DFT results

We ran HSEsol on Ta$_3$NbP$_4$ [#5] (remark: doubtful: it includes the strain energy of another functional's geometry) and found that its ΔH$_{mix}$ relative to NbP (I41md) and TaP (I41md) is -1.475 meV/atom.
We ran PW91 on Lu_Ba in Ba2KAsBr2 [Amm2] (substituted fraction x = 1/8) (remark: doubtful: it includes the strain energy of another functional's geometry) and found that its substitutional energy is 1.65 eV.